Al7O3(PO4)5 (P1) | r²SCAN, of the electrons alone, at long wavelengths | birefringence 0.012 | refractive index 1.505
Hg8Mo3O13 (P-1) | r²SCAN, of the electrons alone, at long wavelengths | birefringence 0.701 | refractive index 2.561
AlCrV2O8 (C2/m) | HSE06, on the structure from r²SCAN+U, of the electrons alone, at long wavelengths | birefringence 0.078 | refractive index 2.037
Sr2Be2Al2O7 (R-3m) | r²SCAN, of the electrons alone, at long wavelengths | birefringence 0.068 | refractive index 1.598
Ca3GeO (Pnma) | r²SCAN, of the electrons alone, at long wavelengths | birefringence 0.012 | refractive index 3.599
CsZn2AlTe4 (P2/c) | HSEsol, of the electrons alone, at long wavelengths | birefringence 0.354 | refractive index 2.186
BeGaAsTe (Pmn21) | r²SCAN, of the electrons alone, at long wavelengths | birefringence 0.045 | refractive index 2.997
K5MnZrNbO5F6 (P-42_1m) | PBEsol+U, of the electrons alone, at long wavelengths | birefringence 0.242 | refractive index 1.772
Cd2Hf7O16 (R-3) | r²SCAN, of the electrons alone, at long wavelengths | birefringence 0.021 | refractive index 2.122
YWO4 (Cmmm) | HSE06, on the structure from r²SCAN+U, of the electrons alone, at long wavelengths | birefringence 0.283 | refractive index 2.114
Gd2WO6 (P2_12_12_1) | HSE06, on the structure from r²SCAN, of the electrons alone, at long wavelengths | birefringence 0.029 | refractive index 2.041
ilmenite-type zinc metatitanate | r²SCANh, of the electrons alone, at long wavelengths | birefringence 0.209 | refractive index 2.224
lithium indium oxide (LiInO2) (Pna2_1) | r²SCAN, of the electrons alone, at long wavelengths | birefringence 0.061 | refractive index 1.921
TaVO5 (Pnma) | r²SCAN+U, of the electrons alone, at long wavelengths | birefringence 0.201 | refractive index 2.195
Ba2Ti2NF9 (P-1) | r²SCANh, of the electrons alone, at long wavelengths | birefringence 0.250 | refractive index 1.665
clinopyroxene zinc metasilicate (C2/c) | r²SCAN, of the electrons alone, at long wavelengths | birefringence 0.050 | refractive index 1.747; vs experimental value: ZnSiO3 (amorphous): refractive index = 1.65 (at 589 nm)